- bilayer MoSSe with the Se–Se interface (S–Mo–Se/Se–Mo–S) and AbA BcB stacking, strain: -2% biaxial, stacking order: bottom → top, anions: uppercase: r2SCAN+rVV10 (remark: not checked against measurements) electron transfer from the lower layer to the upper 0.83 ×10¹² cm⁻²